First-principles data

According to PBEsol, hafnium zirconium selenide (HfZr3Se8) (space group P-43m) has a lattice constant a of 6.525 Å, a density of 6.480 g/cm³, a mean distance to the nearest neighbour of 2.657 Å, a shortest distance from Hf to its first shell of neighbours of 2.574 Å and a longest distance from Hf to its first shell of neighbours of 2.574 Å.

According to r2SCAN, Li13Sn5 intermetallic (space group P-3m1) has a lattice constant a of 4.687 Å, a lattice constant c of 17.03 Å, a density of 3.504 g/cm³, a mean distance to the nearest neighbour of 2.799 Å, a shortest distance from Li to its first shell of neighbours of 2.763 Å and a longest distance from Li to its first shell of neighbours of 3.391 Å. In experiments on Li13Sn5 (P-3m1), a = 4.7, c = 17.12 Å (trigonal) and the density is 3.46 g/cm³.

At the PBE level, molybdenum ruthenium cobalt silicide (Mo2RuCoSi2) (space group Pmmm) (-1.2% (001) biaxial strain) shows a lattice constant a of 3.796 Å, a lattice constant b of 4.071 Å, a lattice constant c of 5.931 Å, a density of 7.393 g/cm³, a mean distance to the nearest neighbour of 2.418 Å and a shortest distance from Si to its first shell of neighbours of 2.376 Å.

According to PBE+U, potassium manganese oxide (KMn11O17) (space group R3m) has a lattice constant a of 6.057 Å and a lattice constant c of 36.89 Å.

At the PBE+D3(BJ) level, SbB7N8 (space group Cm) (uniaxial strain ε = +1.5% along [010]) shows a lattice constant a of 16.51 Å, a lattice constant b of 2.597 Å, a lattice constant c of 8.715 Å, a density of 2.796 g/cm³, a mean distance to the nearest neighbour of 1.487 Å and a shortest distance from B to its first shell of neighbours of 1.429 Å.

At the PBE level, Ta2O5 (space group Cm) (+0.8% uniaxial strain along [001]) shows a lattice constant a of 12.76 Å, a lattice constant b of 7.063 Å, a lattice constant c of 7.267 Å, a density of 7.930 g/cm³, a mean distance to the nearest neighbour of 1.952 Å and a shortest distance from Ta to its first shell of neighbours of 1.872 Å. As measured, unstrained Ta2O5 (phase not stated) has a density of 8.2 g/cm³ (printed as specific gravity).

At the LDA level, SnSiO4 (space group C2) shows a lattice constant a of 5.148 Å, a lattice constant b of 9.212 Å, a lattice constant c of 8.683 Å, a density of 3.400 g/cm³, a mean distance to the nearest neighbour of 1.691 Å and a β of the conventional cell of 90.13 °.

According to PBE, ZnGeN2 (zinc germanium nitride) (space group R3m) has a lattice constant a of 3.221 Å, a lattice constant c of 15.97 Å, a density of 5.764 g/cm³ and a mean distance to the nearest neighbour of 1.893 Å.

At the r²SCAN+D3(BJ) level, AlB7N8 (space group Cm) shows a lattice constant a of 14.33 Å, a lattice constant b of 2.557 Å, a lattice constant c of 8.827 Å, a density of 2.332 g/cm³, a mean distance to the nearest neighbour of 1.457 Å and a β of the conventional cell of 109.0 °.

According to PBEsol, magnesium zinc oxide (MgZn3O4) (space group Pmm2) (P = 10 GPa) has a lattice constant a of 3.174 Å, a lattice constant b of 6.322 Å, a lattice constant c of 4.434 Å, a density of 5.308 g/cm³ and a mean distance to the nearest neighbour of 1.929 Å.

At the r2SCAN level, HfZrO4 (HZO) (space group I41/a) shows a lattice constant a of 5.066 Å, a lattice constant c of 10.40 Å, a density of 8.302 g/cm³, a mean distance to the nearest neighbour of 2.052 Å, a shortest distance from O to its first shell of neighbours of 2.046 Å and a longest distance from O to its first shell of neighbours of 2.082 Å.

At the PBE level, indium aluminum phosphide (In4AlP5) (space group Imm2) (P = 2 GPa) shows a lattice constant a of 4.100 Å, a lattice constant b of 20.51 Å, a lattice constant c of 5.794 Å, a density of 4.369 g/cm³, a mean distance to the nearest neighbour of 2.473 Å and a shortest distance from P to its first shell of neighbours of 2.365 Å.

At the rVV10 level, MoSeTe (space group P-6m2) shows a lattice constant a of 3.474 Å, a lattice constant c of 13.68 Å, a density of 7.030 g/cm³, a mean distance to the nearest neighbour of 2.670 Å, a shortest distance from Mo to its first shell of neighbours of 2.597 Å and a longest distance from Mo to its first shell of neighbours of 2.744 Å.

According to PBE, La2Au4AgPb intermetallic (space group R-3m) (-2% (10-10) biaxial strain) has a lattice constant a of 5.249 Å, a lattice constant c of 24.73 Å, a density of 12.01 g/cm³, a mean distance to the nearest neighbour of 3.016 Å, a shortest distance from Ag to its first shell of neighbours of 2.958 Å and a longest distance from Ag to its first shell of neighbours of 3.493 Å.

At the PBE level, HfTiO4 (hafnium titanate) (space group I-4m2) (+0.75% (001) biaxial strain) shows a lattice constant a of 3.940 Å, a lattice constant c of 10.05 Å, a density of 6.180 g/cm³, a mean distance to the nearest neighbour of 2.000 Å, a shortest distance from O to its first shell of neighbours of 1.983 Å and a longest distance from O to its first shell of neighbours of 2.142 Å. As measured, unstrained HfTiO4 (Pbcn) has a density of 7.21 g/cm³.

According to PBE+U, Rb4K2Mn2O5 (space group P42/mnm) has a lattice constant a of 6.980 Å and a lattice constant c of 12.67 Å.

At the PBEsol level, lead calcium titanium oxide (PbCaTi2O6) (space group P4/mmm) (P = 1.5 GPa) shows a lattice constant a of 3.868 Å, a lattice constant c of 7.747 Å, a density of 6.288 g/cm³, a mean distance to the nearest neighbour of 2.082 Å, a shortest distance from Ti to its first shell of neighbours of 1.898 Å and a longest distance from Ti to its first shell of neighbours of 1.976 Å.

According to PBEsol, Hf3ZrN4 (space group Cmmm) (-1.5% biaxial strain in the (001) plane) has a lattice constant a of 6.279 Å, a lattice constant b of 8.880 Å, a lattice constant c of 3.221 Å, a density of 12.63 g/cm³, a mean distance to the nearest neighbour of 2.213 Å and a shortest distance from N to its first shell of neighbours of 2.192 Å.

At the PBE level, CdHgSTe (space group P3m1) shows a lattice constant a of 4.465 Å, a lattice constant c of 7.303 Å, a density of 6.225 g/cm³ and a mean distance to the nearest neighbour of 2.654 Å.

According to PBEsol, InGa2Sb3 (space group P3m1) has a lattice constant a of 4.408 Å, a lattice constant c of 21.82 Å, a density of 5.604 g/cm³ and a mean distance to the nearest neighbour of 2.691 Å.

According to PBE, SiC7 (space group P-43m) has a lattice constant a of 3.811 Å, a density of 3.364 g/cm³, a mean distance to the nearest neighbour of 1.635 Å, a shortest distance from Si to its first shell of neighbours of 1.764 Å and a longest distance from Si to its first shell of neighbours of 1.764 Å.

According to PBE+U, rubidium lithium nickel fluoride (Rb2LiNiF6) (space group Fm-3m) has a lattice constant a of 8.280 Å.

At the r²SCAN+D3(BJ) level, Sb4S3Te3 (space group C2/m) shows a lattice constant a of 20.63 Å, a lattice constant b of 4.083 Å, a lattice constant c of 6.934 Å, a density of 5.508 g/cm³, a mean distance to the nearest neighbour of 2.756 Å and a β of the conventional cell of 94.30 °.

At the PBEsol level, Sn2Ge2SeS2Te (space group Pm) (Pm order with 22% unlike pairs) shows a lattice constant a of 4.489 Å, a lattice constant b of 3.954 Å, a lattice constant c of 10.84 Å, a density of 5.637 g/cm³ and a mean distance to the nearest neighbour of 2.613 Å.